At the WC level, the (10-10) facet of 1T-platinum ditelluride (3.5 Å film) shows an electron affinity of 4.4 eV.

At the GGA-PBEsol level, the (0001) surface of hexagonal La2O3 (space group P-3m1) (12.1 Å film) shows an electron affinity of 1.5 eV. In the lab, La2O3 (P-3m1) shows an electron affinity of 1.9 eV.